DFT results

When CC(CF$_{3}$)O on Rh(111) is calculated with rev-vdW-DF2, the shortest C-Rh distance (adsorbate C, surface Rh) is 1.95 angstrom, the shortest O-Rh distance (adsorbate O, surface Rh) is 2.09 angstrom, the longest intra-adsorbate C-C bond length is 1.53 angstrom, the intramolecular C–O bond length of the adsorbed species is 1.32 angstrom and the intramolecular C–F bond length of the adsorbed species is 1.35 angstrom.